Computed values

Al4Hf2ZrC6 (R3m), neutral C vacancy (site 1 of 6), 52-atom cell, from the pure elements / mBEEF (remark: doubtful: it includes the strain energy of another functional's geometry) / formation energy E_f 1.90 eV
IrCeSr2O6 (P21/c), neutral antisite Sr on the Ir sublattice, 40-atom supercell, elemental reference states / DFT (PBEsol) (remark: doubtful) / formation energy E_f -2.40 eV
Sn4Cu3AgCa2 (P-4m2), neutral antisite Cu on the Sn sublattice (site 1 of 3), 30-atom supercell, elemental reference states / PET-OMAD-S (machine-learned potential) / formation energy E_f 0.73 eV
ZnCd5S5Te (P3m1), neutral missing Cd atom (site 5 of 5), 36-atom supercell, elemental reference states / mBEEF (remark: doubtful: it includes the strain energy of another functional's geometry) / formation energy E_f 1.72 eV
AgCo4Hf (F-43m), neutral antisite Ag on the Hf sublattice, 24-atom supercell, elemental reference states / MACE-MPA-0 (machine-learned potential) / formation energy E_f 2.90 eV
NiPd3Sb8 (R-3), neutral antisite Sb on the Pd sublattice, 24-atom supercell, elemental reference states / hybrid DFT (HSE06) (remark: doubtful: it includes the strain energy of another functional's geometry) / formation energy E_f 1.99 eV
SrAs (P-6m2), neutral missing Sr atom (site 2 of 2), 32-atom supercell, As-rich conditions / DFT (LDA) (remark: doubtful: it includes the strain energy of another functional's geometry) / formation energy E_f 2.43 eV
NaCsC2 (Pbcm), neutral interstitial H atom, 32-atom supercell, elemental reference states / DFT (LDA) (remark: doubtful: it includes the strain energy of another functional's geometry) / formation energy E_f 1.00 eV
Ba2Sr3In5Sn (P-6m2), neutral Sr vacancy (14-fold site), 33-atom cell, from the pure elements / DFT (PBEsol) / formation energy E_f 1.33 eV
Al5Ga2InN8 (P3m1), neutral missing N atom (site 7 of 8), 64-atom supercell, elemental reference states / DFT (PBEsol) / formation energy E_f 4.53 eV
Pb3Zr5P (P63/mcm), neutral missing Pb atom, 36-atom supercell, elemental reference states / r2SCAN+rVV10 / formation energy E_f 3.48 eV
InSn2AgTe4 (P2/m), neutral antisite Sn on the Te sublattice (next to 1 Ag, 2 In and 3 Sn), 32-atom supercell, elemental reference states / MACE-MPA-0 (machine-learned potential) / formation energy E_f 0.73 eV
CsH4MnO2F4 (C2/c), neutral F vacancy (site 2 of 2), 24-atom cell, from the pure elements / DFT (PBEsol) / formation energy E_f 3.56 eV
Y5Rh2Pt (Fmmm), neutral Rh vacancy, 32-atom cell, from the pure elements / DFT (PBEsol) / formation energy E_f 2.27 eV
WV6Ge (Amm2), neutral antisite Ge on the vanadium sublattice (site 3 of 4), 32-atom supercell, elemental reference states / DFT (PBEsol) / formation energy E_f 0.30 eV
RuTaSi (Pnma), neutral missing Si atom, 24-atom supercell, elemental reference states / PET-OMAD-S (machine-learned potential) / formation energy E_f 4.06 eV
Na2ZrF6 (P-31m), neutral Zr-on-Na antisite, 27-atom cell, from the pure elements / DFT (r2SCAN) / formation energy E_f 4.62 eV
AlPt7 (Fm-3m), neutral missing Pt atom (next to 12 Pt), 32-atom supercell, Al-rich conditions / SOGGA / formation energy E_f 1.24 eV
Ga3NiRh2 (P4/mmm), neutral missing Rh atom, 24-atom supercell, elemental reference states / DFT (LDA) (remark: doubtful: it includes the strain energy of another functional's geometry) / formation energy E_f 1.48 eV
Mg4BaGe3 (P4/mmm), neutral antisite Mg on the Ge sublattice (8-fold site), 32-atom supercell, elemental reference states / DFT (PBEsol) / formation energy E_f 2.12 eV
A15 W3Si (Pm-3n), neutral missing Si atom, 32-atom supercell, Si-rich conditions / PET-OMat-S (machine-learned potential) / formation energy E_f 3.56 eV
Ca3Pd2Au (Cmmm), neutral Au vacancy, 24-atom cell, from the pure elements / PET-OMat-S (machine-learned potential) / formation energy E_f 1.42 eV
GaFeCr2N (P4/mmm), neutral antisite Fe on the Ga sublattice, 30-atom supercell, elemental reference states / DFT (PBEsol) (remark: doubtful) / formation energy E_f 0.60 eV
In2SbBi (I-42d), neutral antisite In on the Bi sublattice, 32-atom supercell, elemental reference states / TPSS (remark: doubtful: it includes the strain energy of another functional's geometry) / formation energy E_f 0.72 eV